Simulation summary

Ni3PdB2 (space group Fmm2), neutral Pd on the Ni site (Pd_Ni) (site 2 of 2), 36-atom cell, from the pure elements by MACE-MPA-0 (machine-learned potential) -> defect formation enthalpy ΔHf 0.5 eV
PtLa8Ge5 (space group I-4), neutral La vacancy (V_La) (9-fold site), 28-atom cell, from the pure elements by MS0 (remark: doubtful: it includes the strain energy of another functional's geometry) -> defect formation enthalpy ΔHf 3.1 eV
Ga5As3Sb2 (space group I-4m2), neutral Ga on the As site (Ga_As) (site 1 of 2), 30-atom cell, from the pure elements by LDA -> defect formation enthalpy ΔHf 1.7 eV
Hf3C2Sb (space group P6_3/mmc), neutral C interstitial (C_i), 36-atom cell, from the pure elements by r²SCAN -> defect formation enthalpy ΔHf 1.9 eV